Computed values

- BeCd3Te4 (Amm2, No. 38): SCAN+rVV10 heat of formation -0.38 eV per atom